Computed values

Q: What does r2SCAN+rVV10 give for Pca2₁ HfO₂ with 6.25% In on cation sites, compensated by vacancies on 1.56% of O sites (zero pressure, one Hf₃₀In₂O₆₃ SQS)?
A: The effective coordination number of In is 6.1, the average bond length lav of In is 2.179 Å, the effective coordination number of Hf is 6.7, the average bond length lav of Hf is 2.129 Å, the effective coordination number of O is 3.4 and the average bond length lav of O is 2.131 Å.

Q: What does r2SCAN ΔSCF on r2SCAN+rVV10 geometries give for an O atom (in C2H3O2; bonded to C, and to In of the surface; one of 2 alike) of reacted acetic acid (split into C2H3O2 (on In) and H (on O)) on C-type (bixbyite) In₂O₃(111) without adsorbates (coverage 0.56 × 10¹⁴ cm⁻²) (remark: other products may be lower)?
A: The O 1s core ionization energy (relative to the vacuum level of the surface with no adsorbate, calibrated using one experimental peak) is 537.06 eV, the binding energy offset of the oxygen 1s photoemission peak from the substrate's own peak is 2.12 eV, the O 1s core-level shift excluding final-state screening, relative to the same line of the substrate is 0.78 eV and the final-state relaxation term in BE(O 1s) − BE(substrate O 1s) is 1.34 eV.

Q: What does r2SCAN ΔSCF on r2SCAN+rVV10 geometries give for a Ti atom (in ITi; bonded to I, and to 2 O and 2 Ru of the surface) of reacted TiI4 (split into ITi (on O and Ru) and 3 × I (on Ru)) on Ru(0001) slab with an ordered (2×2) overlayer of O adatoms in threefold hcp positions (¼ monolayer) (coverage 0.99 × 10¹⁴ cm⁻²) (remark: its lab check passed, but had no case like this; its calibration, in a metal, may not carry over; other products may be lower; less sure for a transition metal in a compound)?
A: The Ti 2p3/2 core-electron binding energy (CEBE) from EF on a scale anchored to one measured line is 454.84 eV.

Q: What does rev-vdW-DF2//r2SCAN+rVV10 give for the reaction AlBr* + 2 F* → Al vacancy + AlF2Br(g) at a top Al atom (originally bonded to 3 F and 3 O) on fluorinated α-Al2O3(0001), with 10.2 F per nm² (in a rebuilt form of the surface, 1.37 nm² cell) (remark: not checked against measurements; the starting site has a lower form; the surface has many rebuilt forms, and lower ones may exist)?
A: The energy change on desorption of the etch product is 4.01 eV.

Task: estimate the rev-vdW-DF2//r2SCAN+rVV10 result for the reaction C4H9S* + H2O → BuSH + OH* at a full inhibitor layer of butanethiol (bound by BuSH → C4H9S* + ½ H2; 5.9 per nm²) on bare (110) face of molybdenum (lateral cell area: 1.54 nm²) (remark: r2SCAN+rVV10 missed its lab check on layers' densities and losses).
Answer: adsorbed-product state energy with respect to the isolated reactants 0.34 eV, ΔE, separated reactants → separated products 1.54 eV and desorption energy of the gaseous by-product 1.19 eV

Task: estimate the PBEsol on r2SCAN+rVV10 geometries result for a free-standing (001) film of 6 cation layers cut from polar orthorhombic (Pca21) ZrO2 (polar axis c, bare, faces named by its polarization as cut) (remark: not checked against measurements).
Answer: relative energy of the parent bulk polymorph, referenced to bulk monoclinic P21/c 52.3 meV per cation

Q: What does scalar-relativistic MP2 give for a two-atom system of uncharged Ne and La in free space (lowest-energy state found, zero impact parameter, as a function of c.m. collision energy) (remark: not checked against measurements)?
A: The internuclear separation at closest approach for E = 3000 eV is 0.3406 Å.

Q: What does r2SCAN-D4//ωB97X-D3(BJ) give for cleavage of the SiH–F bond in gas-phase SiHF (remark: not checked against measurements)?
A: The 0 K bond dissociation energy is 6.05 eV.

Q: What does HSE06 give for an O atom (bonded to 1 Si at 1.53 Å; 0.0 Å from the defect's centre; 3.4 Å into the amorphous SiO2 from the interface at the Si face (0001) of 4H-SiC) at an O dangling bond (backed by one Si) (charge -1; 3.4 Å into the amorphous SiO2 from the interface at the Si face (0001) of 4H-SiC) in a stack of SiO₂ on the basal planes of 4H-SiC (remark: one small model of the interface)?
A: The ground-state IAO charge of O is -1.03 e.

Task: estimate the PBEsol result for BaPd₂Bi₂ (space group P2₁/m, #11) (crystal structure from r2SCAN, cell edges b, a, c in order of increasing length) (remark: without dispersion, so weakly bound layers or chains may lie too far apart).
Answer: average Fermi velocity 5.55 ×10⁵ m/s

Q: What does PBEsol give for Ce-alloyed polar Pca2₁ Hf₀.₂₅Zr₀.₇₅O₂ with Ce on 6.25% of cation sites (zero stress, one Zr₂₃Hf₇Ce₂O₆₄ SQS supercell, coherent switching path through the t-phase) (remark: the same calculation in r2SCAN+rVV10 missed its lab check; real films switch at far lower fields)?
A: The intrinsic Ec from the steepest slope of the path (forward) is 10.0 MV/cm and the Ec,int from the path's maximum slope, backward direction is 9.7 MV/cm.

Task: estimate the LDA result for TiO₂ anatase ((100) film at -1% biaxial strain, space group Imma, the ideal anatase cell's axes, single domain at 0 K and fixed strain) (remark: the same calculation in r2SCAN+rVV10 missed its lab check).
Answer: average static permittivity ⟨εs⟩ 44.0, out-of-plane static dielectric constant 60.4, a-axis static dielectric constant 60.4, zero-frequency dielectric constant for E ∥ b 45.3 and static permittivity εc 26.2

Task: estimate the B2GP-PLYP-D3(BJ)//ωB97X-D3(BJ) result for vapor-phase BH₂(AsH₃) splitting into neutral BH₂ and AsH₃ fragments (remark: not checked against measurements; the neutral has a lower form).
Answer: 0 K bond dissociation energy 1.02 eV

Q: What does r2SCAN give for an In atom (bonded to 5 O; 3.91 Å from the defect) at an O vacancy holding one H (charge +1; as H on metal; the missing O was bonded to 2 In and 2 Zn; nearest metals Zn at 2.2 Å, In at 2.2 Å, Zn at 2.6 Å, Zn at 2.6 Å and In at 2.7 Å) in amorphous indium gallium zinc oxide with an atomic ratio of In:Ga:Zn = 5:1:6 (remark: not checked against measurements; a learned potential made the glass; without the cell's charged background, about 0.2 eV higher per unit of positive charge; with the core hole its sign may differ)?
A: The initial-state In 1s binding energy relative to the average for indium in the defect-free film is 0.00 eV and the initial-state ΔBE(In 1s) vs. the same atom without the defect is 0.04 eV.

Task: estimate the rev-vdW-DF2 result for an adlayer of atomic Sc on Sc/Si-terminated ScSi(010) (axes c < a < b) (1.16 nm² cell) (remark: lies above a mixture of thinner and denser layers in rev-vdW-DF2).
Answer: work function at an adsorbate density of 3.4 nm⁻² 3.13 eV and work function at an adsorbate density of 8.6 nm⁻² 3.21 eV

Task: estimate the r2SCAN+rVV10 result for tetragonal (P42/nmc) Hf0.5Zr0.5O2 with Ge on 6.25% of the cation sites (clamped to the polar phase's (001) plane at -1% biaxial strain, in its own lowest orientation, one quasi-random Hf15Zr15Ge2O64 cell).
Answer: volume per cation site 32.96 Å3 and mean of the two in-plane normal stresses (positive in tension) -3.8 GPa

Q: What does CCSD(T)-corrected RPA+rSE//r2SCAN+rVV10 give for Mo(CO)₆ adsorbed on the α-cristobalite SiO₂ (101) surface (4.9 single silanols nm⁻²) (adsorbed without dissociation, 0.61/nm²) (remark: not checked against measurements)?
A: The electronic adsorption energy ΔE_ads, exothermic negative is -0.49 eV.

Task: estimate the HSE06 on r2SCAN geometries result for an O atom (bonded to 1 In, 1 Ga and 1 Zn; 2.99 Å from the defect) at an O vacancy holding two H (charge 0; as two H on metals; the missing O was bonded to 1 Ga and 3 Zn; nearest metals Zn at 1.7 Å, Zn at 1.9 Å, Zn at 1.9 Å, Ga at 2.4 Å and In at 3.5 Å) in amorphous indium gallium zinc oxide with an atomic ratio of In:Ga:Zn = 1:2:1 (remark: such values missed their lab check; a learned potential made the glass; includes a lasting rearrangement of the glass).
Answer: ¹⁷O quadrupolar coupling constant C_Q 5.16 MHz

Q: What does r2SCAN+rVV10 give for a freestanding HfO₂ membrane with (111) faces and 5 cation layers, derived from the cubic Fm-3m polymorph (at -1.5% biaxial strain, bare, held to its symmetry) (remark: not checked against measurements; keeps its phase only while its symmetry is held)?
A: The distance between cation planes 1 and 2, counting inward from the surface (average of top and bottom faces) is 2.920 Å and the distance between cation planes 2 and 3, counting inward from the surface (average of top and bottom faces) is 2.972 Å.

Q: What does rev-vdW-DF2//r2SCAN+rVV10 give for the reaction Ru(EtCp)2 → C14H17Ru* + H* (by C-H scission; Ru(EtCp)2 = bis(ethylcyclopentadienyl)ruthenium) at a full inhibitor layer of hexanethiol (bound by HexSH → C6H13S* + ½ H2; 6.1 per nm²), less one molecule per cell, on bare Cu(111) (1.48 nm² cell) (remark: not checked against measurements; the inhibitors move aside, over an unknown barrier)?
A: The adsorbed-product state energy with respect to the isolated reactants is 2.42 eV.

Task: estimate the PBE0-D4//rev-vdW-DF2 result for solid Al(PEt3)Cl3 (molecular crystal, P21/c symmetry, primitive-cell Z = 4, hypothetical structure with the Ga analogue as template) (remark: the same calculation in rev-vdW-DF2 missed its lab check on differences between like compounds).
Answer: vibrationless sublimation energy Δ_subE at 0 K 105.8 kJ mol⁻¹, sublimation enthalpy at 298 K from the static energy with a −2RT correction 100.8 kJ mol⁻¹ and D4 vdW part of the vibrationless sublimation energy 85.6 kJ mol⁻¹

Task: estimate the r2SCAN on r2SCAN+rVV10 geometries result for substitutional strontium at the Hf site in the 180° polarization domain wall lying on (010) in Pca2_1 Hf₀.₅Zr₀.₅O₂ (with tetragonal displacements inverted across the wall and no slip of the polar layers, giving local Pbca order, alternating cation planes normal to c, charge state -2, defect occupying (0, 0, 0) in reduced coordinates of the nonpolar parent, 53 Å² of wall per defect) (remark: not checked against measurements; uncorrected for its images' field, which can attract the wall).
Answer: defect–wall interaction energy, with attraction counted as positive 0.107 eV and absolute difference in defect energy between the two domains 0.000 eV

Task: estimate the ωB97M-V//ωB97X-D3(BJ) result for the gas-phase dissociation Nb(vinyl)F4⁻ → Nb(vinyl)F3 + F⁻ (remark: not checked against measurements).
Answer: dissociation energy (T = 0 K) 3.78 eV

Task: estimate the r2SCAN+rVV10 result for the reaction N-H* + PH3 → N-PH2* + H2 on amorphous Si₂N₂O (1.7 NH₂/nm², 3.4 OH/nm², 3.4 NH/nm²) (lateral cell area: 1.18 nm²) (remark: one patch of a glass that a learned potential made; the slab has a lower form).
Answer: H-H separation at the saddle point (bond formed in the reaction) 1.86 Å, dTS(P–N) of the bond formed in the reaction 1.87 Å, dTS(N–H) of the bond cleaved in the reaction 1.04 Å, dTS(P–H) of the bond cleaved in the reaction 2.01 Å and lower bound on the saddle-point imaginary frequency 238 1/cm

Q: What does r2SCAN+rVV10 give for AlCl₃ on H-covered Co(0001) (θ_H = 1 ML, fcc hollows) (adsorbed without dissociation, 1.19/nm²) (remark: not checked against measurements; counts from the monomer, though the vapour can be largely dimers)?
A: The electronic adsorption energy ΔE_ads, exothermic negative is -0.70 eV.

Q: What does ωB97M-V//ωB97X-D3(BJ) give for gaseous BH2 (name: boron dihydride) (remark: a ground state's spin is unsure)?
A: The negative-ion energy change on relaxing from the neutral's geometry is 0.00 eV.

Q: What does r2SCAN with semicore states give for an O atom (bonded to 1 Ga and 2 Zn at 1.88 to 1.91 Å) in amorphous indium gallium zinc oxide with an atomic ratio of In:Ga:Zn = 2:1:1 (quenched, defect-free, sample ID 5) (remark: such values missed their lab check; a learned potential made the glass)?
A: The ¹⁷O quadrupolar coupling constant C_Q is 4.80 MHz.

Task: estimate the RPBE result for LiNbO₃ (space group R3c, #161) (LiNbO₃ prototype, [101̄1] tensile loading, all other stresses zero) (remark: not checked against measurements; the structure may change to another form before the highest stress; in r2SCAN an instability sets in before the peak).
Answer: engineering tensile strain at peak stress 16.4 %

Q: What does PBEsol give for D0a MoNi₃ (relaxed using the r2SCAN functional, a the shortest axis and b the longest)?
A: The ballistic-limit conductance per cross-sectional area, current crossing the (001) plane is 0.392 ×10¹⁵ S/m², the ballistic-limit conductance per cross-sectional area, current crossing the (100) plane is 0.477 ×10¹⁵ S/m², the ballistic-limit conductance per cross-sectional area, current crossing the (010) plane is 1.19 ×10¹⁵ S/m², the ballistic-limit conductance per cross-sectional area, current crossing the (110) plane is 0.828 ×10¹⁵ S/m², the ballistic-limit conductance per cross-sectional area, current crossing the (101) plane is 0.464 ×10¹⁵ S/m² and the ballistic-limit conductance per cross-sectional area, current crossing the (011) plane is 0.826 ×10¹⁵ S/m².

Task: estimate the r2SCAN with spin–orbit coupling result for MoNiP (space group P6̄2m, #189) (after r2SCAN structural relaxation).
Answer: average Fermi velocity 2.35 ×10⁵ m/s

Q: What does HSE06 give for a +2 charged peroxide defect (self-trapped holes) in melt-quenched amorphous InGaZnO₄ (270 K/ps) (on atoms within a few Å of an O site at the top of the valence band, originally bonded to Zn at 1.84 Å, Ga at 1.89 Å, Zn at 1.92 Å, Fermi level at the conduction band minimum, against the perfect film) (remark: a learned potential made the glass; not checked against measurements, and a related check on crystals missed; one site in one model)?
A: The formation energy at charge +2 is 3.29 eV.

Task: estimate the optB88-vdW//rev-vdW-DF2 result for the reaction HI* → H* + I* on Al/Ni-terminated NiAl(110) precovered with 10.7 O per nm² (simulation cell of 0.94 nm² in the surface plane) (remark: the same calculation in rev-vdW-DF2 missed its lab check on clean surfaces' barriers; the surface itself rearranges; the saddle is mainly another motion than the bond's breaking).
Answer: reverse barrier referenced to the products adsorbed separately 1.41 eV